Simulation summary

Task: estimate the LDA result for trigonal ordered ZrS0.5Se0.5Te (space group #156) (1.5 GPa).
Answer: density of states within about 0.2 eV of the Fermi level 0.299 states/eV per atom

Q: What does PBEsol give for CsLi2Bi (space group Pmmn)?
A: The volume is 32.5 Å³ per atom.

Q: What does r2SCAN0+SOC give for rhombohedral Pb7Se5Te2 (space group #166)?
A: The calculated smallest direct gap is 0.750 eV.

Q: What does r²SCAN give for rhombohedral TiNbC2 (space group #160)?
A: The density of states within about 0.2 eV of the Fermi level is 0.465 states/eV per atom and the mean Fermi velocity is 3.293 10⁵ m/s.